First-principles data

[r2SCAN shifted to the HSE06 gap] tetragonal K₄ThMo₄O₁₆ (I4₁/a): n(E ⊥ c) at 589 nm = 1.88, index of refraction for c-polarized light (589 nm) = 1.87
[r2SCAN shifted to the HSE06 gap] Rb2BrF6 (C2/m): refractive index at 589 nm at 20° to the c axis = 1.70, nb(589 nm) = 1.74, n (λ = 589 nm, E at 20° to a) = 2.30
[r2SCAN+rVV10 shifted to the HSE06 gap] monoclinic GaAlS₂ (C2/c): n (λ = 589 nm, E at 19° to a) = 2.61, nb(589 nm) = 2.61, refractive index at 589 nm at 27° to the c axis = 2.69
[r2SCAN shifted to the HSE06 gap] Ag5SbS4 (Cmc21): refractive index along the a axis at 589 nm = 3.27, nb(589 nm) = 3.26, index of refraction for c-polarized light (589 nm) = 3.27
[r2SCAN+rVV10 shifted to the HSE06 gap] C20H22Br2I2N8O4S2 (P-1): RI at 589 nm (vibration direction 42° from b) = 1.75, n (λ = 589 nm, E at 24° to a) = 1.88, refractive index at 589 nm at 21° to the c axis = 2.33
[r2SCAN+U shifted to the HSE06 gap] monoclinic CeScCl₅ (P2₁/m): nb(589 nm) = 0.31, n (λ = 589 nm, E at 36° to a) = 1.54, refractive index at 589 nm at 37° to the c axis = 2.07
[r2SCAN shifted to the HSE06 gap] rhombohedral LiSr₃OsO₆ (R3̄c): n(E ⊥ c) at 589 nm = 2.14, index of refraction for c-polarized light (589 nm) = 2.25
[r2SCAN shifted to the HSE06 gap] wurtzite-stannite copper zinc silicon selenide: refractive index along the a axis at 589 nm = 2.84, nb(589 nm) = 3.03, index of refraction for c-polarized light (589 nm) = 3.04
[r2SCAN+rVV10 shifted to the HSE06 gap] Se2S (P21): nb(589 nm) = 2.63, refractive index at 589 nm nearly normal to the bc plane = 3.08, refractive index at 589 nm at 3° to the c axis = 3.66
[r2SCAN shifted to the HSE06 gap] monoclinic Ag₂Hf(BO₃)₂ (C2/m): refractive index at 589 nm at 23° to the c axis = 1.89, nb(589 nm) = 1.96, n (λ = 589 nm, E at 11° to a) = 1.99
[r2SCAN+rVV10 shifted to the HSE06 gap] tetragonal Rb₅AuO₂S (P4/mmm): n(E ⊥ c) at 589 nm = 1.78, index of refraction for c-polarized light (589 nm) = 1.90
[r2SCAN shifted to the HSE06 gap] monoclinic RbNdBeF₆ (P2₁/m): refractive index at 589 nm at 55° to the c axis = 1.46, n (λ = 589 nm, E at 32° to a) = 1.47, nb(589 nm) = 1.47
[r2SCAN shifted to the HSE06 gap] orthorhombic SrCd₂O₃ (Immm): refractive index along the a axis at 589 nm = 2.24, nb(589 nm) = 2.21, index of refraction for c-polarized light (589 nm) = 2.22
[r2SCAN shifted to the HSE06 gap] monoclinic Lu2O3 (C2/m): n (λ = 589 nm, E at 5° to a) = 2.00, n(589 nm) nearly ⊥ ab = 2.04, nb(589 nm) = 2.04; vs measured: refractive index 1.99 (B, at 589 nm)
[r2SCAN shifted to the HSE06 gap] monoclinic Na₂NpPuN₄ (P2/m): refractive index at 589 nm nearly normal to the bc plane = 2.49, refractive index at 589 nm at 3° to the c axis = 3.49, nb(589 nm) = 3.55
[r2SCAN+rVV10 shifted to the HSE06 gap] CsRb2Tl3Br6 (C2/m): refractive index at 589 nm at 37° to the c axis = 1.91, nb(589 nm) = 1.92, n (λ = 589 nm, E at 50° to a) = 1.92